First-principles data

tetragonal YNbO4 in P-4m2
functional: r2SCAN+D3(BJ)-ATM
remark: doubtful
effective mass of electrons: 0.69 m_0